DFT results

formula, symmetry, case, theory, remark, result
W2Re2S7Se, #6, -, LAK, doubtful: it includes the strain energy of another functional's geometry, formation energy -0.56 eV/atom
Ge2SiN4, #122, under biaxial strain of -2.4% in the (001) plane, GGA-PBEsol, -, strain normal to the (001) plane 2.794 %
ordered InTe0.25S0.75, -, "2D sheet, in-plane strain: +2%, biaxial", GGA-PBE, doubtful, electron affinity 3.92 eV
K3ClBr2, P-6m2, on the lattice of Tl3ClBr2, PET-OMat-S (machine-learned potential), without LO-TO splitting, highest zone-center phonon 159 cm-1
Tm3FeCo2Si6, #71, -, GGA-PBE, -, lattice constant a 5.245 Å; lattice constant b 7.923 Å; lattice constant c 17.75 Å
GeWO5, #38, -, GGA-PBE, doubtful: it includes the strain energy of another functional's geometry, formation energy -1.61 eV/atom
TaWS2Te2, #8, -, r2SCAN+D3(BJ), -, density of states within about 0.2 eV of the Fermi level 0.564 states/eV per atom
HfZrN2, P4/mmm, -, r²SCAN, -, lowest optical phonon at the zone centre (negative if imaginary) 175.6 cm⁻¹
ZrTaSi2, #47, -, GGA-PBEsol, -, density of states within about 0.2 eV of the Fermi level 0.517 states/eV per atom; mean Fermi velocity 5.761 10⁵ m/s
ilmenite-type ZnSnO3, -, under biaxial strain of +1% in the (0001) plane, PET-OMat-S (machine-learned potential), without LO-TO splitting, highest zone-center phonon 573 cm-1
Ba2ZrTiO6, #225, -, rSCAN, doubtful: it includes the strain energy of another functional's geometry, energy relative to the P4/mmm structure -12.06 meV/atom
HfZrO4, P-4m2, at 12 GPa, vdW-DF, -, volume 11.1 Å³/atom
BaSnGe2O7, Imma, -, GGA-PBEsol, -, calculated smallest direct gap 0.920 eV
Li2HgBi, #216, -, GGA-PBEsol, -, density of states within about 0.2 eV of the Fermi level 0.581 states/eV per atom; mean Fermi velocity 5.228 10⁵ m/s
Ru5Pt, #187, -, PET-OMat-S (machine-learned potential), -, shear modulus (Hill average) 140.6 GPa; Young's modulus (Hill average) 362.2 GPa; elastic constant C11 498.2 GPa; elastic constant C12 182.2 GPa; elastic constant C13 165.4 GPa; elastic constant C33 536.3 GPa
wurtzite BP, -, under biaxial strain of -1% in the (0001) plane, PET-OMat-S+D3(BJ) (machine-learned potential), -, "energy relative to the unstrained cell 3.354 meV/atom; mean in-plane stress, positive in tension -4.783 GPa"